Computed values

Gallium incorporated on the zinc sublattice (Ga_Zn) (site 1 of 5) in monoclinic MgSSe5Zn5 (space group #8) (1-in-15 replacement) was studied in DFT-r2SCAN (remark: doubtful), where its ΔE_sub equals 1.6 eV.

Within BEEF-vdW, iridium incorporated on the zinc sublattice (Ir_Zn) in spinel Ga2O4Zn (1-in-4 replacement) (remark: doubtful: it includes the strain energy of another functional's geometry) is found to have a ΔE_sub of 5.8 eV.

Within DFT (LDA), lead incorporated on the magnesium sublattice (Pb_Mg) in monoclinic As2LaMgNi2 (space group #12) (1-in-4 replacement) (remark: doubtful: it includes the strain energy of another functional's geometry) is found to have a ΔE_sub of 2.5 eV.

Within PET-OMat-S (machine-learned potential), lithium incorporated on the zinc sublattice (Li_Zn) (4-fold site) in tetragonal Ba2MgSi4Zn3 (space group #115) (1-in-12 replacement) is found to have a ΔE_sub of 0.1 eV.

Within HSE06+D3(BJ), Si substituting for W in 2H-WS2 (space group P63/mmc) (1 in 8) is found to have a ΔE_sub of 4.5 eV.

Within MACE-MPA-0 (machine-learned potential), nitrogen incorporated on the oxygen sublattice (N_O) (site 3 of 3) in beta-Li3O4P (1-in-16 replacement) is found to have a ΔE_sub of 5.3 eV.

Within PET-OMat-S (machine-learned potential), cobalt incorporated on the aluminum sublattice (Co_Al) (site 3 of 3) in tetragonal Al3GaN6Sc2 (space group #99) (1-in-12 replacement) is found to have a ΔE_sub of 3.3 eV.

Within DFT-HSE06, phosphorus incorporated on the sulfur sublattice (P_S) (next to 1 Cu and 3 In) in rhombohedral CuInS2 (space group #160) (1-in-14 replacement) (remark: doubtful: it includes the strain energy of another functional's geometry) is found to have a ΔE_sub of 0.6 eV.

Within r2SCAN+D3(BJ), mercury incorporated on the cadmium sublattice (Hg_Cd) in CdP2Sn chalcopyrite (1-in-8 replacement) is found to have a ΔE_sub of 0.6 eV.

Sb substituting for P in V5P3 (space group P63/mcm) (1 in 12) was studied in DFT-HSE06, where its ΔE_sub equals 3.5 eV.

Within N12, iridium incorporated on the cobalt sublattice (Ir_Co) in trigonal CoSi4 (space group #152) (1-in-6 replacement) is found to have a ΔE_sub of 0.0 eV.

Within DFT-HSE06, cadmium incorporated on the thallium sublattice (Cd_Tl) in cubic Li3Tl (space group #225) (1-in-8 replacement) is found to have a ΔE_sub of 0.3 eV.

Co substituting for Ir in Ca5Ir3O12 (space group P-62m) (1 in 6) was studied in DFT-PBEsol (remark: doubtful: the cells may be in different spin or electronic states, so their differences needn't come from the stated change), where its ΔE_sub equals 0.1 eV.

Nitrogen incorporated on the boron sublattice (N_B) in cubic BC3Hf4 (space group #221) (1-in-4 replacement) was studied in DFT-PBEsol, where its ΔE_sub equals -3.8 eV.

Within DFT-PBEsol, lithium incorporated on the copper sublattice (Li_Cu) in rhombohedral Co7CuNb3Ti (space group #160) (1-in-4 replacement) is found to have a ΔE_sub of 0.7 eV.

Within rev-vdW-DF2, germanium incorporated on the boron sublattice (Ge_B) (site 2 of 2) in hexagonal AlB2P3 (space group #186) (1-in-16 replacement) (remark: doubtful: it includes the strain energy of another functional's geometry) is found to have a ΔE_sub of 1.6 eV.